Simulation summary

According to r2SCAN+rVV10, beta-NaFeO2-type lithium gallium sulfide has a density of 2.95 g cm⁻³, an energy above the lowest-energy combination of other phases of -97 meV atom⁻¹ and an energy of cohesion of 3.89 eV per atom. As measured, it has a density of 2.94 g/cm³ (calculated X-ray density).